Simulation summary

Formula	Symmetry	Case	Functional	Ce³⁺ Stokes shift [eV]
Sr2SiS4	P21/m	site: Sr1	r2SCAN+U ΔSCF	0.37